Calculated properties

r2SCAN gives AgSbO3 (space group C2/m, no. 12) (remark: without LO-TO splitting) a top zone-centre optical mode of 653 1/cm.
r2SCAN+U gives Ca2TaMoO6 (space group C2/m, no. 12) (remark: without LO-TO splitting) a top zone-centre optical mode of 823 1/cm.
r2SCAN predicts that Ba2HfZrN4 (space group P4mm, no. 99) (remark: without LO-TO splitting) has a top zone-centre optical mode of 715 1/cm.
r2SCAN+rVV10 predicts that paraelectric SbSI (space group Pnma, no. 62) (remark: without LO-TO splitting) has a top zone-centre optical mode of 325 1/cm.
r2SCAN gives KInGe2O6 (space group C2/c, no. 15) (remark: without LO-TO splitting) a top zone-centre optical mode of 877 1/cm.
r2SCAN+U gives GaVF4 (space group C2/c, no. 15) (remark: without LO-TO splitting) a top zone-centre optical mode of 569 1/cm.
r2SCAN predicts that YAu2(SO4)4 (space group C2/m, no. 12) (remark: without LO-TO splitting) has a top zone-centre optical mode of 1236 1/cm.
r2SCAN predicts that RbK2IrH6 (space group Fm-3m) (remark: has imaginary modes; without LO-TO splitting) has a top zone-centre optical mode of 2145 1/cm.